crystal & space group & theory & volume [Å³ per atom] \\
\hline
CoPd & P-3m1 & PET-OMat-S (machine-learned potential) & 13.3 \\
CoAl & P213 & GGA-PBEsol & 11.7 \\